monoclinic Ti2S3Se (space group #6); r2SCAN+rVV10; formation energy per atom: -1.5 eV per atom
triclinic TlClBr2 (space group #1); rVV10; formation energy per atom: -0.8 eV per atom
tetragonal WCo2Cu (space group #139); RPA@r2SCAN; formation energy per atom: 0.1 eV per atom
monoclinic Mg2NbO3 (space group #12); HSE; formation energy per atom: -2.4 eV per atom
cubic HfZrCo4 (space group #216); HSE (remark: doubtful: it includes the strain energy of another functional's geometry); formation energy per atom: 0.2 eV per atom
Ba2SeS2 (space group C2/m); PET-MAD-S 1.6 (machine-learned potential); formation energy per atom: -1.9 eV per atom
rhombohedral In3Al4P7 (space group #160); PET-OMat-S (machine-learned potential); formation energy per atom: -0.4 eV per atom
tetragonal Mg2SiGeAs4 (space group #82); DFT-LDA; formation energy per atom: -0.3 eV per atom